According to r2SCAN+rVV10, ZnAl2GeAs4 (I-42m) has a G of 44 GPa and a Young's modulus E of 110 GPa.
According to r2SCAN, Sc2Nb5Ga3Al20 (No. 38) has a G of 91 GPa and a Young's modulus E of 217 GPa.